{"formula": "O interstitial near the interface of SiO2 and Si0.75Ge0.25(001) strained to Si", "case": "0.8 Å into the Si0.75Ge0.25 from interface 2, 2 Si neighbours at charge 0, 2 Si at charge -2", "xc": "TASK", "remark": "one site in one model; one charge is only metastable; its rebonding leaves an atom further out short of a bond; the same calculation in HSE06 missed its lab check", "transition level above valence band of Si0.75Ge0.25 (0/-1) [eV]": 4.65, "transition level above valence band of Si0.75Ge0.25 (0/-2) [eV]": 2.47}
{"formula": "gaseous GeF4(OH2)", "case": "name: aquatetrafluorogermanium", "xc": "binary-encounter-Bethe (BEB) theory on G0W0 levels//ωB97X-D3(BJ)", "remark": "not checked against measurements", "electron energy at the peak of the ionization cross section [eV]": 110}